First-principles data

Within DFT (r2SCAN), the (110) surface of HfAuCuIn (F-43m) (6.9 Å film) is found to have a work function φ of 4.6 eV.
RhPd5 (010) (Cmmm) (5.8 Å thick) was studied in optB88-vdW, where its work function φ equals 5.1 eV.